Simulation summary

Task: estimate the r2SCAN+D3(BJ) result for ordered Bi2Te1.5S1.5 (space group No. 31).
Answer: frequency of the lowest Γ-point optical mode (negative values denote imaginary frequencies) 13.11 cm-1

Q: What does DFT-r2SCAN give for BaCaZn2Al2 (space group P-3m1)?
A: The frequency of the lowest Γ-point optical mode (negative values denote imaginary frequencies) is 62.45 cm-1.

Task: estimate the DFT-HSE06 result for InMoZr2 (space group No. 123).
Answer: frequency of the lowest Γ-point optical mode (negative values denote imaginary frequencies) 115.1 cm-1

Task: estimate the HSE06+D3(BJ) result for SnNbS2Se2 (space group No. 164) (-1.2% equibiaxial strain in (0001)).
Answer: frequency of the lowest Γ-point optical mode (negative values denote imaginary frequencies) 37.64 cm-1

Q: What does DFT-PBEsol give for NbLuO4 (space group No. 14)?
A: The frequency of the lowest Γ-point optical mode (negative values denote imaginary frequencies) is -118.8 cm-1, the orientationally averaged electronic relative permittivity εr,∞ is 5.630 and the directionally averaged long-wavelength refractive index is 2.373.

Q: What does DFT-HSE06 give for Ga2Cu2Ge (space group No. 164)?
A: The frequency of the lowest Γ-point optical mode (negative values denote imaginary frequencies) is 58.15 cm-1.

Q: What does MACE-MPA-0 (machine-learned potential) give for Hg6S3Se2Te (space group No. 156)?
A: The frequency of the lowest Γ-point optical mode (negative values denote imaginary frequencies) is 15.96 cm-1.

Q: What does DFT-PBEsol give for Ga3Al2As3P2 (space group Cm) (+0.75% shear strain between [001] and [010])?
A: The frequency of the lowest Γ-point optical mode (negative values denote imaginary frequencies) is 68.55 cm-1.

Task: estimate the DFT (LDA) result for SnZrO4 (space group No. 65) (pressurized to 8 GPa).
Answer: frequency of the lowest Γ-point optical mode (negative values denote imaginary frequencies) 46.93 cm-1

Task: estimate the SevenNet-l3i5 (machine-learned potential) result for InCoO4 (space group No. 14) (same cell size and shape as IrInO4).
Answer: frequency of the lowest Γ-point optical mode (negative values denote imaginary frequencies) -27.57 cm-1

Q: What does PET-OMat-S+D3(BJ) (machine-learned potential) give for ceria (CeO2) (space group No. 225) (+1% equibiaxial strain in (111))?
A: The frequency of the lowest Γ-point optical mode (negative values denote imaginary frequencies) is 264.9 cm-1, the direction-averaged lattice contribution to the thermal conductivity at 300 K is 13.08 W m-1 K-1, the phonon thermal conductivity perpendicular to the c-axis at 300 K is 12.55 W m-1 K-1, the lattice thermal conductivity parallel to c (300 K) is 14.13 W m-1 K-1 and the mean phonon thermal conductivity κph at 300 K, excluding phonon-isotope scattering is 13.10 W m-1 K-1.
Measurements on unstrained CeO2 (Fm-3m) find a thermal conductivity of 11.7 W/(m K) (320 K, sample density 6.20 g/cm3), a thermal conductivity of 12.1 W/(m K) (typical insulator ceramic) and a thermal conductivity of 11.5 W/(m K) (ceramic, 311 K, not fully dense, bulk density 6.20 g/cm3, high vacuum apparatus).

Task: estimate the DFT-HSE06 result for MoHfN (space group No. 129).
Answer: frequency of the lowest Γ-point optical mode (negative values denote imaginary frequencies) 125.7 cm-1

Q: What does DFT-HSE06 give for YC (space group No. 166) (same cell size and shape as YB)?
A: The frequency of the lowest Γ-point optical mode (negative values denote imaginary frequencies) is -450.8 cm-1.

Task: estimate the DFT-r2SCAN result for B4PBiSb2 (space group R3m).
Answer: frequency of the lowest Γ-point optical mode (negative values denote imaginary frequencies) 67.36 cm-1

Task: estimate the DFT-r2SCAN result for ordered PbGe0.5Si2.5 (space group No. 156) (remark: metallic, and in good metals electrons carry most of the heat; the lattice part leaves out scattering by electrons, so may be too high).
Answer: frequency of the lowest Γ-point optical mode (negative values denote imaginary frequencies) 33.20 cm-1, direction-averaged lattice contribution to the thermal conductivity at 300 K 20.76 W m-1 K-1, phonon thermal conductivity perpendicular to the c-axis at 300 K 25.81 W m-1 K-1, lattice thermal conductivity parallel to c (300 K) 10.66 W m-1 K-1 and mean phonon thermal conductivity κph at 300 K, excluding phonon-isotope scattering 21.80 W m-1 K-1

Task: estimate the r2SCAN+D3(BJ) result for Bi4Se2S (space group R-3m) (at 1.5 GPa).
Answer: frequency of the lowest Γ-point optical mode (negative values denote imaginary frequencies) 27.09 cm-1